Computed values

Calculations on the (001) facet of Tl₂Cu₂Hf₃Se₈ in C2/m (Se termination above Hf and Se) with r2SCAN+rVV10 yield a half the trace of the surface stress tensor (tensile positive) of 0.8 N/m.

Calculations on the (001) surface of Mg2In3Sn3 in Pmmm (ending in half a plane of Sn over MgIn) with DFT (r2SCAN) yield a half the trace of the surface stress tensor (tensile positive) of 1.4 N/m.

Calculations on the (102) facet of Mg₂HgCdS₄ in I4̄2m (Mg₂HgCdS₄ termination above Mg₂HgCdS₄) with DFT (r2SCAN) yield a half the trace of the surface stress tensor (tensile positive) of 0.1 N/m.

With DFT (r2SCAN), we obtain for the (110) facet of Sr₁₁In₃Al₄ in Fm3̄m (2 In termination above 2 Sr and 5 Sr) a half the trace of the surface stress tensor (tensile positive) of 0.4 N/m.

With DFT (r2SCAN), we obtain for the (111) surface of LaGaOS2 in Pbcm (ending in GaS2 over O) a half the trace of the surface stress tensor (tensile positive) of 1.2 N/m.

With DFT (r2SCAN), we obtain for the (112̄0) facet of MgCr₆P₄ in P6̄m2 (P termination above 2 Cr) a half the trace of the surface stress tensor (tensile positive) of 0.3 N/m.

With r2SCAN+rVV10, we obtain for the (0001) facet of BaAuP in P6₃/mmc (half a plane of AuP termination above Ba) a half the trace of the surface stress tensor (tensile positive) of -0.5 N/m.

With DFT (r2SCAN), we obtain for the (110) surface of NbWB3 in Cmcm (ending in Nb over W) a half the trace of the surface stress tensor (tensile positive) of 3.2 N/m.

With DFT (r2SCAN), we obtain for the (010) facet of CaMg₂Rh in Pnma (Mg termination above CaRh) a half the trace of the surface stress tensor (tensile positive) of 1.1 N/m.

With DFT (r2SCAN), we obtain for the (0001) facet of AgAsSeO₆ in P312 (half a plane of Ag termination above 3 O) a half the trace of the surface stress tensor (tensile positive) of -0.4 N/m.

With DFT (r2SCAN), we obtain for the (101) facet of Ba₂BiCoO₆ in I4/mmm (half a plane of Co termination above O) a half the trace of the surface stress tensor (tensile positive) of -1.3 N/m.

Calculations on the (201̄) facet of Ba₂Mg₃Si₄ in C2/m (Mg termination above Mg and Si) with DFT (r2SCAN) yield a half the trace of the surface stress tensor (tensile positive) of 0.8 N/m.

Calculations on the (100) facet of lanthanum diselenide in P2₁/c (Se termination above La) with r2SCAN+rVV10 yield a half the trace of the surface stress tensor (tensile positive) of 2.1 N/m.

Calculations on the (201) surface of Sc3Se2S2 in C2/m (ending in Se over Sc) with DFT (r2SCAN) yield a half the trace of the surface stress tensor (tensile positive) of 1.2 N/m.

Calculations on the (11-20) surface of Sc4AgGaAl2 in R-3m (ending in Sc4AgGaAl2 over Sc4AgGaAl2) with DFT (r2SCAN) yield a half the trace of the surface stress tensor (tensile positive) of 1.4 N/m.

With r2SCAN+rVV10, we obtain for the (112̄0) facet of SnGe₃Te₄ in R3m (half a plane of Ge₂Te₂ termination above SnGeTe₂) a half the trace of the surface stress tensor (tensile positive) of 0.3 N/m.

With DFT (r2SCAN), we obtain for the (110) facet of Zr₂N in P4₂/mnm (Zr termination above Zr₂N₂) a half the trace of the surface stress tensor (tensile positive) of 1.6 N/m.

With DFT (r2SCAN), we obtain for the (001) facet of GdTl in P4/mmm (half a plane of Gd termination above Tl) a half the trace of the surface stress tensor (tensile positive) of -0.6 N/m.

With DFT (r2SCAN), we obtain for the (001) facet of MoSi in P4/nmm (Si termination above Mo) a half the trace of the surface stress tensor (tensile positive) of 0.2 N/m.

Calculations on the (001) facet of LaAsTe in Pnma (LaTe termination above As) with r2SCAN+rVV10 yield a half the trace of the surface stress tensor (tensile positive) of -0.1 N/m.

Calculations on the (010) surface of AgAlSeS in Cc (ending in S over Al) with DFT (r2SCAN) yield a half the trace of the surface stress tensor (tensile positive) of 0.6 N/m.

Calculations on the (100) facet of W₃B₂ in P4/mbm (W termination above B) with DFT (r2SCAN) yield a half the trace of the surface stress tensor (tensile positive) of 4.1 N/m.

With DFT (r2SCAN), we obtain for the (110) facet of MgCu2-type ScAl₂ (half a plane of Al termination above ScAl) a half the trace of the surface stress tensor (tensile positive) of 0.9 N/m.

Calculations on the (001) facet of RbUO₃Cl in P2₁/m (Cl termination above RbO) with DFT (r2SCAN) yield a half the trace of the surface stress tensor (tensile positive) of 0.4 N/m.